Calculated properties

r2SCAN+D4 run on BiSbSe2Te (R3m) finished: hole mass (harmonic mean over directions) = 0.123 m_e
DFT-r2SCAN run on MoSi7C8 (R3m), gallium-on-silicon substitution (GaSi) (site 5 of 7), Ga doping level: 3.57% finished: lattice constant a = 3.097 Å, lattice constant c = 61.86 Å, mean distance from the doped site to its 4 nearest neighbours = 1.999 Å, change in volume per atom = 0.522 %
DFT-PBE run on Bi2O2Se (I4/mmm), arsenic-on-selenium substitution (AsSe), 1 out of 5 (remark: doubtful) finished: net spin moment of the cell = 1 μB, largest spin moment on one atom = 0.230 μB
DFT-PBEsol run on InAl2As3 (P3m1), (11-20) surface, 6.2 Å film finished: ionization energy = 5.3 eV
DFT-PBE run on AgAl3 (C2/m) finished: density of states within about 0.2 eV of the Fermi level = 0.350 states/eV per atom
DFT-PBEsol run on C15 Laves phase TaV2, neutral vanadium vacancy (Vac_V), 24-site supercell, μ_Ta at the Ta-rich limit finished: formation energy = 2.6 eV
DFT-PBEsol run on Al2Ga2AsPSb2 (Pm), neutral aluminum vacancy (VAl) (next to 1 As and 3 Sb), supercell size: 32 atoms (remark: doubtful) finished: net spin moment of the cell = 0.140 μB, largest spin moment on one atom = 0.023 μB
DFT-r2SCAN run on ordered Si0.5Ge0.5 (P63mc), aluminum-on-silicon substitution (AlSi) (site 2 of 2), 1 out of 16 finished: lattice constant a = 3.922 Å, lattice constant c = 12.92 Å, mean distance from the doped site to its 4 nearest neighbours = 2.429 Å, change in volume per atom = 0.793 %
PBE0 run on Mo4S5Te3 (P3m1) finished: calculated widest gap near the Fermi level = 0.618 eV, calculated gap between filled and empty levels = 0.618 eV
PET-MAD-S 1.6 (machine-learned potential) run on epsilon-Cu3Sn (Pmmn), (100) surface, film thickness 4.3 Å finished: surface energy = 1.0 J/m²
DFT-r2SCAN run on Hf3CN2 (P6322), (10-10) surface, film thickness 4.7 Å (remark: doubtful: it includes the strain energy of another functional's geometry) finished: surface energy = 3.3 J/m²
DFT-PBE run on CsK2RbI2Br2 (I-4m2), neutral potassium vacancy (VK) (next to 4 Br and 2 I), supercell size: 32 atoms finished: net spin moment of the cell = 0.982 μB, largest spin moment on one atom = 0.090 μB